At the transition-state theory on optB88-vdW//r2SCAN+rVV10 level, the reaction Si-H* + BuSH → Si-SBu* + H2 (BuSH = butanethiol) on Si-H-terminated α-cristobalite SiO2(101) (4.9 groups/nm²) (1.63 nm² slab cell, gas phase at 10 Pa) (remark: not checked against measurements) shows a log10 of the desorption rate constant of the gaseous product in s⁻¹ at 250 °C of 11.1.